## Ba$_{5}$AuO (space group C2/c)
r2SCAN results
net μ$_{spin}$ (SOC): 0.24 μB per formula unit

## C15H16O4S (space group P-1)
r2SCAN+rVV10 results
cell volume per atom: 9.2 Å³/atom

## RbCu$_{2}$MnCl$_{8}$ (space group P$\bar{1}$)
r2SCAN+U+rVV10 results
cell volume per atom: 24.5 Å³/atom

## ThGa (space group Pnma)
r2SCAN results
lightness (L*): 82
a* value: 1
colour coordinate b*: -1
CIELAB chroma C*: 1

## Sc$_{2}$Ru$_{3}$Si$_{5}$ (space group Ibam)
r2SCAN results
unscreened plasma frequency: 1.51 eV
Fermi-surface rms average of v$_{F}$: 3.33 ×10⁵ m/s
ρλ: 76.4 ×10⁻¹⁶ Ω m²
smallest intraband plasma frequency: 0.85 eV
ħω_p (max): 1.98 eV
ρ × λ (best axis): 46.3 ×10⁻¹⁶ Ω m²

## Rb$_{2}$CuF$_{4}$ (space group Cmce)
HSE06 results
maximum absolute site-projected moment within Cu spheres: 0.81 μB

## Rb$_{4}$CeTb$_{3}$S$_{8}$ (space group R$\bar{3}$m)
HSE06 results
remark: 4f levels left out
calculated band gap: 2.82 eV

## Ga₂Co₃Ho (space group P6/mmm)
r2SCAN results
DOS(E$_{F}$): 0.55 per eV per atom